Simulation summary

TiGa3O6 in R3 was studied in PBEsol, where its heat of formation equals -2.12 eV atom⁻¹. Within SCAN+rVV10, Sr3Ca3Ga4P8 in C2 (remark: doubtful: it includes the strain energy of another functional's geometry) is found to have a heat of formation of -1.00 eV atom⁻¹. Hf2TiVTa4Ge4 in Amm2 was studied in PBEsol, where its heat of formation equals -0.46 eV atom⁻¹. NbMoN in P3m1 was studied in PBEsol, where its heat of formation equals -0.61 eV atom⁻¹.